- La-Cu compound LaCu₂ (space group P6/mmm), lattice parameters set to LaGa₂ values: DFT-PBEsol Debye temperature from elastic wave velocities 115.8 K
- ordered Ga₀.₅In₀.₅N (space group R3m): DFT-PBEsol Debye temperature from elastic wave velocities 456.6 K
- B1 Ga1 P2 (space group P-4m2): DFT-PBEsol Debye temperature from elastic wave velocities 618.6 K
- TiTaIr2 (space group P4/mmm): DFT-PBEsol Debye temperature from elastic wave velocities 342.8 K
- Ta-Ru-Rh-Cu compound TaRuRhCu (space group P4mm): DFT-PBEsol Debye temperature from elastic wave velocities 377.5 K
- C2 Ge1 Pb1 (space group P-4m2): DFT-PBEsol Debye temperature from elastic wave velocities 443.0 K
- Zn2STe (space group P-4m2): DFT-PBEsol Debye temperature from elastic wave velocities 269.9 K
- fcc copper: DFT (LDA) Debye temperature from elastic wave velocities 406.6 K; vs observed: Debye temperature 345 K (calorimetric)
- CsCl-type RuGa: DFT-r2SCAN Debye temperature from elastic wave velocities 440.2 K
- Nb-Ir compound NbIr₃ (space group Pm-3m): DFT-PBEsol Debye temperature from elastic wave velocities 460.9 K
- NaYSe₂ (sodium yttrium selenide) (space group R-3m): DFT-PBEsol Debye temperature from elastic wave velocities 275.0 K
- CuAu-ordered In₀.₅Ga₀.₅P: DFT-PBEsol Debye temperature from elastic wave velocities 349.9 K
- In₂AlAs₃ (indium aluminum arsenide) (space group P3m1): DFT-PBEsol Debye temperature from elastic wave velocities 272.1 K
- Pb₂MgS₃ (lead magnesium sulfide) (space group P-3m1): DFT-PBEsol Debye temperature from elastic wave velocities 262.9 K
- AgNCO (space group R3m): DFT-PBEsol Debye temperature from elastic wave velocities 125.9 K
- technetium (space group Fm-3m): DFT-r2SCAN Debye temperature from elastic wave velocities 487.3 K; vs observed: Tc (A3, P63/mmc): Debye temperature 411 K